## HfSi$_2$/Si(111), with Se segregated at the interface
r²SCAN with HSE06 band edges results
remark: this method failed its lab check
n-SBH: 0.37 eV
p-SBH: 0.75 eV

## Ni$_2$Ge/InP(110)
r²SCAN results
energy per unit interface area: 0.90 J/m²

## Ru(0001)/ML HfS$_2$
r²SCAN+rVV10 results
unrelaxed work of adhesion: 1.636 J/m²
monolayer–substrate separation: 2.112 angstrom
contact work function: 5.073 eV
sheet-induced vacuum level shift: 0.019 eV

## Sb(0001) on a rock salt-type HfN(001) substrate
r²SCAN+rVV10 results
work of separation: 1.23 J/m²
W$_{adh}$ (upper limit 2 × metal surface energy): 0.60 J/m²
Young contact angle θ$_Y$: 0 degrees
equilibrium interfacial distance d$_0$: 2.81 angstrom

## cubic AlAs(110) on a cubic Lu$_2$O$_3$(110) substrate
r²SCAN+rVV10 results
work of separation: 1.10 J/m²
closest atomic contact across the interface: 1.79 angstrom
dipole-induced potential shift at the interface: 2.23 eV

## YB$_2$/4H-SiC(000$\bar{1}$)
r²SCAN with HSE06 band edges results
remark: this method failed its lab check
n-SBH: 2.23 eV
p-SBH: 0.91 eV

## Sc$_3$In/Ge(111)
r²SCAN results
energy per unit interface area: -1.08 J/m²

## crystalline HfMoC$_2$/a-Al$_2$O$_3$, with 4.5 interfacial O atoms per nm²
r²SCAN results
remark: a learned potential made the glass; this method failed its lab check
metal gate effective work function: 4.041 eV

## junction between Sr$_{0.5}$Pb$_{0.5}$SnO$_3$ and PbHf$_{0.25}$Ti$_{0.75}$O$_3$, coherently strained to (001)-oriented PbHf$_{0.25}$Ti$_{0.75}$O$_3$
a dielectric-dependent hybrid + SOC results
remark: this method failed a lab check: barrier for electrons
conduction band lineup (PbHf$_{0.25}$Ti$_{0.75}$O$_3$ measured from Sr$_{0.5}$Pb$_{0.5}$SnO$_3$): -0.515 eV

## Nb4N5 (001) grown on potassium hexachloroplatinate (100)
r²SCAN+rVV10 results
closest atomic contact across the interface: 2.41 angstrom
dipole-induced potential shift at the interface: -1.04 eV

## GaN/a-Zr$_{0.9}$La$_{0.1}$O$_{1.67}$N$_{0.19}$ interface
r²SCAN with hybrid band edges results
remark: a learned potential made the glass; this method failed a lab check: barrier for electrons
electron tunneling barrier: 1.246 eV

## orthorhombic BiTi$_8$O$_7$(010) on TiSi2-type RuAl$_2$(001)
r²SCAN+rVV10 with HSE06 band edges results
remark: this method failed a lab check: a barrier's change between two metals on one substrate
n-SBH: 0.66 eV
p-SBH: -0.07 eV